ordered Mg₀.₄Zn₀.₆O [Imm2], (001) plane strained biaxially by -2.25%, remaining dimensions unchanged by GGA-PBEsol => CBM effective mass 0.25 m_0